DFT results

Cs3AuSn2O3 in P-3m1, trigonal / HSE06 / calculated band gap 1.75 eV
AcTcGe in P4/nmm / r2SCAN / calculated band gap 0.00 eV